First-principles data

PBEsol with spin–orbit coupling run on BaIrIn2 in Cmcm finished: SC gap = 0.041 meV, λ_L = 75 nm, coherence length ξ = 1600 nm, electronic heat capacity coefficient renormalised by electron-phonon coupling = 6.5 mJ/(K² mol of formula units), electronic density of states N(E_F) for both spin directions = 0.48 per eV per atom, ω_p = 3.2 eV